DFT results

PaUAs4 (P4mm, no. 99)
functional: r²SCAN
shortest As–As distance: 2.83 Å
shortest Pa–As bond length: 2.90 Å
shortest U–As bond length: 2.91 Å

Ba3ZnGa2 (Cmmm, no. 65)
functional: r²SCAN
shortest Ba–Ga bond length: 3.51 Å
shortest Ba–Zn bond length: 3.53 Å

La2Pd3Zn6 (P-62m, no. 189)
functional: r²SCAN
shortest Zn–Zn distance: 2.52 Å
shortest Pd–Zn bond length: 2.56 Å
shortest La–Pd bond length: 3.13 Å

Pd4AuIn3 (P4/mmm, no. 123)
functional: r²SCAN
shortest Pd–In bond length: 2.78 Å
shortest Pd–Au bond length: 2.83 Å

BiBr2F (Immm, no. 71)
functional: r2SCAN+rVV10
shortest Bi–F bond length: 2.25 Å
shortest Bi–Br bond length: 2.88 Å

Ir2Al8Si (C2/m, no. 12)
functional: r²SCAN
shortest Al–Al distance: 2.42 Å
shortest Al–Si bond length: 2.53 Å
shortest Ir–Al bond length: 2.53 Å

BiGa2Te4 (I4/m, no. 87)
functional: r2SCAN+rVV10
shortest Ga–Te bond length: 2.64 Å
shortest Bi–Te bond length: 3.16 Å

BaPtF (R-3m)
functional: r²SCAN
shortest Pt–Pt distance: 2.53 Å
shortest Ba–F bond length: 2.69 Å

Ga2SnBr6 (R3, no. 146)
functional: r2SCAN+rVV10
shortest Ga–Ga distance: 2.37 Å
shortest Ga–Br bond length: 2.39 Å
shortest Sn–Br bond length: 3.03 Å

NaTlFeCl5 (C2/c, no. 15)
functional: r2SCAN+U+rVV10
shortest Fe–Cl bond length: 2.21 Å
shortest Na–Cl bond length: 2.55 Å
shortest Tl–Cl bond length: 2.83 Å

Sr2Pb2HoCu3O8 (P4/mmm)
functional: r2SCAN+U
shortest Cu–O bond length: 1.86 Å
shortest Pb–O bond length: 2.15 Å
shortest Ho–O bond length: 2.38 Å
shortest Sr–O bond length: 2.57 Å

TiRhCuIn (F-43m)
functional: r²SCAN
shortest Rh–In bond length: 2.71 Å
shortest Ti–Cu bond length: 2.71 Å
shortest Ti–Rh bond length: 2.71 Å

La6AuZn2 (Fmmm, no. 69)
functional: r²SCAN
shortest La–Zn bond length: 3.19 Å
shortest La–Au bond length: 3.23 Å

PrEuCuS3 (Pnma, no. 62)
functional: r²SCAN
shortest Cu–S bond length: 2.31 Å
shortest Pr–S bond length: 2.88 Å
shortest Eu–S bond length: 2.98 Å

La2Cu4AuGe3 (P-4m2, no. 115)
functional: r²SCAN
shortest Cu–Ge bond length: 2.39 Å
shortest Cu–Au bond length: 2.52 Å
shortest La–Cu bond length: 3.23 Å

Y2Nb3Si4 (P4_12_12, no. 92)
functional: r²SCAN
shortest Si–Si distance: 2.49 Å
shortest Nb–Si bond length: 2.59 Å
shortest Y–Si bond length: 2.84 Å